dolomite-type MgSrC₂O₆, biaxially strained by +2% in the (0001) plane, cell otherwise fixed; hybrid DFT (HSE06); calculated direct band gap 7.199 eV
TlAgS (P6̄m2, hexagonal); N12; Voigt–Reuss–Hill shear modulus 11.88 GPa; Young's modulus (Voigt–Reuss–Hill average) 32.58 GPa; Poisson's ratio (Hill) 0.371; vL (polycrystal) 2.699 km s⁻¹; vt (polycrystal) 1.223 km s⁻¹; elastic Debye temperature θD 142.3 K
Nb6PtAl (Pm-3); PET-MAD-S 1.6 (machine-learned potential); vL (polycrystal) 4.767 km s⁻¹; vt (polycrystal) 2.280 km s⁻¹; elastic Debye temperature θD 294.2 K
Hf2AlC MAX phase (P63/mmc); DFT-PBEsol; second-order elastic constant C33 268.4 GPa; second-order elastic constant C44 108.2 GPa; Poisson's ratio (Hill) 0.193; vL (polycrystal) 5.376 km s⁻¹; vt (polycrystal) 3.316 km s⁻¹; elastic Debye temperature θD 429.7 K
ordered AuSn₀.₅Ge₀.₅As (P1, triclinic); DFT (r2SCAN); V/N 23.6 Å^3/atom
MoVTi₂N₂ (Imm2, orthorhombic); PET-OMAD-S (machine-learned potential); Voigt–Reuss–Hill shear modulus 90.41 GPa; Young's modulus (Voigt–Reuss–Hill average) 235.4 GPa; Poisson's ratio (Hill) 0.302; vL (polycrystal) 7.037 km s⁻¹; vt (polycrystal) 3.748 km s⁻¹; elastic Debye temperature θD 550.1 K
YSeO3F (P21/m), +1.5% uniaxial strain along [100], other dimensions held; r2SCAN+D3(BJ)-ATM (remark: without LO-TO splitting); top zone-centre optical mode 867 cm^-1
PbIrScMg (F4̄3m, cubic); hybrid DFT (HSE06); calculated energy band gap 0.43 eV
Pd₂YAl (P4/mmm, tetragonal); DFT-PBEsol; bulk modulus B0 121 GPa
ordered In₀.₂Al₀.₈Sb₀.₆As₀.₄ (I4̄m2, tetragonal); DD-RSH-CAM; calculated direct band gap 1.581 eV
Co₂ZrBa (P4/mmm, tetragonal); PBEsol+SOC; mean density of states in a window of roughly ±0.2 eV centred on EF 1.304 states/eV per atom; maximum local spin moment 0.752 Bohr magnetons; maximum absolute local orbital moment 0.066 Bohr magnetons
PtLaGe₂Si (I4mm, tetragonal); AM05; calculated energy band gap 0.00 eV